Calculated properties

formula  space group  theory  remark  result
PbCu2O2  C2/c  r2SCAN  no self-trapped carrier was found  energy gain on self-trapping of an excess electron 0.00 eV; EST (electron localised on a metal or metalloid) 0.00 eV
Al2MoO6  P42/mnm  r2SCAN  -  energy gain on self-trapping of an excess electron 0.27 eV; energy of the self-trapped electron level below the conduction band edge 1.05 eV
Ca3Ti2O7  I4/mmm  r2SCAN  no self-trapped carrier was found  energy gain on self-trapping of an excess electron 0.00 eV
ordered Hf0.5Zr0.5O2  Cmmm  r2SCAN  -  energy gain on self-trapping of an excess electron 0.36 eV; energy of the self-trapped electron level below the conduction band edge 1.26 eV
RaSc2O4  Pnma  r2SCAN  no self-trapped carrier was found  energy gain on self-trapping of an excess electron 0.00 eV
SrGa2Te2Se2  Cccm  r2SCAN+rVV10  no self-trapped carrier was found  energy gain on self-trapping of an excess electron 0.00 eV
scheelite-type hafnium silicate  I4_1/a  r2SCAN  -  energy gain on self-trapping of an excess electron 0.71 eV; energy of the self-trapped electron level below the conduction band edge 1.63 eV; EST (electron localised on a metal or metalloid) 0.71 eV
thortveitite-type cadmium pyrovanadate  -  r2SCAN  -  energy gain on self-trapping of an excess electron 0.26 eV; energy of the self-trapped electron level below the conduction band edge 0.83 eV